DFT results

bixbyite indium sesquioxide, Cd_In defect, charge -1, on the In site with 6 O at 2.13 to 2.23 Å, atom: In with 6 O at 2.14 to 2.20 Å, 3.4 Å from the defect | r2SCAN | ground-state partial charge on indium from Bader analysis 1.94 e | change in In Bader charge relative to the perfect crystal 0.00 e